With DD-r2SCAN, we obtain for Ag on Si's site in 4H-SiC (space group P63mc) (on the hexagonal site of Si, net spin 2 μB at charge -1 and 1 μB at charge -2) (remark: the spin is unsure; such values missed their lab check) a vertical photoluminescence energy for electron capture at charge -1 of 1.04 eV, a vertical photoionisation energy for electron release from charge state -2 of 1.59 eV, a vertical luminescence energy for valence-band hole capture, initial defect charge -2 of 1.91 eV and a vertical valence-band-to-defect transition energy, initial charge -1 of 2.47 eV.
With DD-r2SCAN, we obtain for a vacancy of Zr in HfZrO4 (space group Pc) (an ordered alloy, in its lowest form at each charge) (remark: not checked against measurements) a minimum eigenvalue of the elastic dipole tensor P(q = -2), electron chemical potential at the VBM (positive for a defect that expands the host) of -3.5 eV, a median eigenvalue of Pij for q = -2 and EF = Ev (positive = lattice expansion) of 8.1 eV and a maximum principal elastic dipole, charge -2, EF − E_VBM = 0 (positive for expansion) of 19.0 eV.
With r2SCAN + defect scattering theory, we obtain for H in an interstitial position in WSi₂ (tungsten disilicide) (space group I4/mmm) (remark: not checked against measurements; only the initial slope, as a whole at.% may add far less; may not be converged with the cell's size) an isotropic average of the dilute-limit defect resistivity per at.% of 6.87 μΩ cm per at.%, an a-axis residual resistivity per atomic percent in the dilute limit of 7.30 μΩ cm per at.% and a c-axis residual resistivity per atomic percent in the dilute limit of 6.01 μΩ cm per at.%.
Calculations on an O vacancy in amorphous InGaZnO4 (mean over samples, Fermi level at the conduction band minimum, against ½O2) with HSE06 (relaxed in HSE06) (remark: a learned potential made the glass; not checked against measurements) yield an E_form,min + E_mig (long-range), charge +2 of 3.59 eV.